| compound | symmetry | method | min. optical phonon freq. at Γ (imag. as negative) [cm^-1] |
|---|---|---|---|
| Li₃YAs₂ | P3̄m1, no. 164 | DFT-PBEsol | 128.8 |
| Sc4NiCu2Ga | R-3m | PET-OMat-S (machine-learned potential) | 60.34 |
| SrAuZnSi₂ | I4̄m2, no. 119 | DFT-PBEsol | 61.66 |
| Rb2NaHgF6 | I4/m | DFT-PBEsol | 32.04 |
| InSn₃Bi | P2₁/m, no. 11 | DFT-PBEsol | 20.86 |
| Zr₃Pd₂In | P4/mmm, no. 123 | MACE-MPA-0 (machine-learned potential) | 56.31 |
| Ga₅PAs₄ | Imm2, no. 44 | DFT-PBEsol | 65.37 |
| In₃Ga₃SeTe₅ | Cm, no. 8 | rVV10 | 33.57 |